DFT results

AlTaPt2 (#25) (at the lattice parameters of MgTaPt2) was studied in DFT-LDA, where its DOS near E_F (about ±0.2 eV) equals 0.498 states/eV per atom and its mean carrier speed at the Fermi energy equals 4.329 10⁵ m/s. Within DFT-LDA, Ta2Rh (#140) is found to have a DOS near E_F (about ±0.2 eV) of 0.692 states/eV per atom.